crystal	theory	shortest distance across [Å]	interface dipole [eV]
ZrSi(010)/Ag2SiO3(001)	r2SCAN+rVV10	1.72	-0.64